First-principles data

[r2SCAN+rVV10] C₉H₁₂INO₃ (space group P2₁, no. 4): nearest-neighbour H–O distance = 0.98 Å, nearest-neighbour H–N distance = 1.03 Å, nearest-neighbour C–H distance = 1.08 Å, nearest-neighbour C–O distance = 1.25 Å, d_NN(C–C) = 1.39 Å, nearest-neighbour C–I distance = 2.11 Å
[r2SCAN+rVV10] HfCe₃K₄S₈ (space group R-3m, no. 166): plasma energy = 1.43 eV, square root of the mean-square Fermi velocity = 2.24 ×10⁵ m/s, λ × ρ_0 = 55.4 ×10⁻¹⁶ Ω m², min. plasma freq. = 1.17 eV, maximum plasma energy ħω_p = 1.55 eV, figure of merit ρλ along the optimal transport axis = 47.7 ×10⁻¹⁶ Ω m²